According to DFT-r2SCAN, rhombohedral ordered CdGe₀.₅Si₀.₅O₃ in R3 (uniaxial [0001] strain of +2.4%) has a static ε_r of 13. According to PBE+D3(BJ), trigonal HfSnSSe₃ in P3m1 (+3% (0001) biaxial strain, out-of-plane dimension fixed) has a strain energy per atom of 18.20 meV per atom and a direction-averaged in-plane stress σ_ip (positive for tension) of 3.822 GPa.